First-principles data

When C15H14N2OSe (P-1) is calculated with r2SCAN+SOC, the valence spin splitting is 0.00 meV, the valence spin splitting coefficient α is 0.00 eV Å, the conduction spin splitting is 0.00 meV and the conduction spin splitting coefficient α is 0.00 eV Å. We ran r2SCAN+SOC on pyrite-type MgSe2 (Pa-3) and found that its valence spin splitting is 0.00 meV, its valence spin splitting coefficient α is 0.00 eV Å, its conduction spin splitting is 0.00 meV and its conduction spin splitting coefficient α is 0.00 eV Å. When KTlZrF6 (P-31c) is calculated with r2SCAN+SOC, the valence spin splitting is 0.00 meV, the valence spin splitting coefficient α is 0.00 eV Å, the conduction spin splitting is 0.00 meV and the conduction spin splitting coefficient α is 0.00 eV Å. When Fr4HfS4 (I-42m) is calculated with r2SCAN+SOC, the valence spin splitting is 4 meV, the valence spin splitting coefficient α is 0.07 eV Å and the conduction spin splitting is 0.00 meV.